Compound  Symmetry  Functional  Average volume per atom [Å³/atom]
Rh5Pb3  Cmmm  DFT (PBEsol)  16.8